Calculated properties

crystal; symmetry; case; theory; remark; result
SnKH; Ama2; -3% equibiaxial strain in (001); HSE; doubtful: the cells may differ in a second way, such as a distortion that only some of them made, so their differences needn't come from the stated change; "calculated direct band gap 1.399 eV; E(ε) − E(0) 4.229 meV per atom; mean in-plane stress σ_∥ (positive = tensile) -0.789 GPa"
BaAuPb3; I4mm; on the lattice of BaAuIn3; HSE; -; lowest zone-center optical phonon frequency (negative if imaginary) 32.53 cm-1
RhYPO; P4/nmm; -; rSCAN; -; calculated VBM–CBM gap 0.0 eV
L10 CuAu; -; -; GGA-PBEsol; without LO-TO splitting; highest Γ-point phonon frequency 202 cm-1